Calculated properties

Crystal & Space group & Theory & ρ [g/cc] & Energy above the lowest-energy combination of other phases [meV per atom] & Cohesive energy (E_coh) [eV/atom] & measured \\
\hline
LiF & R3m & DFT-r2SCAN & 2.19 & 35 & 4.36 & LiF (Fm-3m): density = 2.639 g/cm³ (single crystal, 298 K), cohesive energy = 4.42 eV per atom (atomization energy of the solid, per formula unit) \\
MgB₂C₂ & Pnnm & DFT-r2SCAN & 2.53 & -113 & 6.09 & - \\